La2MnO4 (I4/mmm, tetragonal) by r2SCAN (remark: doubtful: it includes the strain energy of another functional's geometry) => energy of formation -3.12 eV per atom
CuCoP2O7 (C2, monoclinic), at a pressure of 16 GPa by LDA (remark: doubtful: the run may have ended in a false, metastable or unconverged electronic or spin state) => net moment 0.29 μB per atom
Cd8SeTe7 (Pmm2) by r2SCAN => mean electron mass 0.09 electron masses
HgPb2SnTe4 (P2/m, monoclinic) by MS-B86bl (remark: doubtful: it includes the strain energy of another functional's geometry) => energy of formation -0.24 eV per atom
YV2Ru3 (P4/mmm, tetragonal) by MACE-MPA-0 (machine-learned potential) => lowest optical phonon at the zone centre (negative if imaginary) 72.64 cm⁻¹
Sc2Al3SiGe (P-1, triclinic), (001) biaxial strain, ε = +1.5% by r2SCAN => density of states within about 0.4 eV of the Fermi level 0.294 states/eV per atom, energy relative to the unstrained cell 5.196 meV/atom, mean in-plane stress, positive in tension 3.024 GPa
Hg6S4SeTe (Cm, monoclinic) by PBEsol => volume 27.3 Å³ per atom
Fe2Co9Pd (P3m1), +2% uniaxial strain along [0001], other dimensions held by PBEsol => net moment 1.67 μB per atom
Hf4MoIr3 (I4/mmm, tetragonal) by RPA@r2SCAN (remark: doubtful: it includes the strain energy of another functional's geometry) => energy of formation -0.83 eV per atom
Pb4ZnS5 (R-3m, rhombohedral), in the unit cell of Pb4CdS5 by PBEsol (remark: doubtful: the gap is so narrow that the bands may be inverted) => hole mass (harmonic mean over directions) 0.141 m_e
In4NAs2Sb (P-4m2) by r2SCAN => energy of formation -0.11 eV per atom
C6H14S5 (C2), at 3 GPa by HSE06+D3 => theoretical band gap 4.77 eV